Calculated properties

compound	symmetry	method	result
TiNiF₆	Fm-3m, no. 225	r2SCAN+U	nearest-neighbour Ti–F distance 1.87 angstrom; nearest-neighbour Ni–F distance 1.99 angstrom
AgVO₅As	C2/c, no. 15	r2SCAN+U shifted to the HSE06 gap	RI (589 nm, ⊥ bc plane) 2.19; refractive index at 589 nm for light polarized along b 2.43; refractive index at 589 nm for light polarized along c 2.78
GaAg₅Br₈	I-4m2, no. 119	DFT-HSE06	calculated electronic band gap 2.8 eV
UPm₂Ca₃N₆	C2/m, no. 12	DFT-r2SCAN	electron band mass 3.20 m_0
InMgSm	P-62m, no. 189	DFT-r2SCAN	nearest-neighbour Mg–In distance 2.95 angstrom; nearest-neighbour Sm–In distance 3.27 angstrom
RuPtSr₂O₆	C2/m, no. 12	DFT-r2SCAN	mean Sr Bader volume 16.0 Å³; mean Pt Bader volume 17.8 Å³; mean Ru Bader volume 10.0 Å³; mean O Bader volume 12.6 Å³
BaNaP₃O₉	P2₁2₁2₁, no. 19	DFT-r2SCAN	electron density-of-states effective mass 0.52 m_0; N_c at 300 K 9.3e+18 cm^-3; gap to the next-higher conduction band 0.81 eV; m_h* (DOS) 30 m_0; N_V (300 K) 4.1e+21 cm^-3; energy separation ΔE to the next valence band 0.00 eV
Ca3Ni6As5	Pmmn	DFT-r2SCAN	n(Ni 3d) per atom summed over filled states 8.9; Ni 3d-band center vs. E_F (occupied states) -1.97 eV; n(As 4s) per atom summed over filled states 1.7; As 4s-band center vs. E_F (occupied states) -11.82 eV; n(As 4p) per atom summed over filled states 4.1; As 4p-band center vs. E_F (occupied states) -3.99 eV
Pt₄Zr₃Si₄	Immm, no. 71	DFT-r2SCAN	D(E_F) with spin-orbit interaction 0.18 per eV per atom; spin-orbit-corrected cohesive energy E_coh 6.17 eV per atom
LiAg3TiSe4	P-43m	r2SCAN+rVV10	mean Li Bader volume 4.8 Å³; mean Ag Bader volume 22.8 Å³; mean Ti Bader volume 10.8 Å³; mean Se Bader volume 35.1 Å³
Ti2TaAl	Cmcm	DFT-r2SCAN	average interband contribution to Im(ε) in the 800–2500 nm range 43
Ca₂SrO₃	P-3m1, no. 164	DFT-r2SCAN	slope of E_g versus pressure -5.2 meV/GPa; calculated bandgap volume deformation potential α_V 0.56 eV; calculated direct band gap deformation potential ∂E_g,dir/∂ln V 0.91 eV; K 108 GPa
Hf2RuAl3	R-3m	DFT-r2SCAN	interband contribution to ε_2 at 3 eV 12; interband contribution to ε_2 at 5 eV 9.0
PaNiRbS₃	Cmcm, no. 63	DFT-r2SCAN	energy separation ΔE to the next valence band 0.00 eV
Ca2Ag5Al4	Fmmm	DFT-r2SCAN	mean Bader charge on calcium atoms 1.41 e; mean Bader charge on silver atoms -1.22 e; mean Bader charge on aluminum atoms 0.82 e
PtYSi₃	I4mm, no. 107	DFT-r2SCAN	average interband contribution to Im(ε) in the 800–2500 nm range 29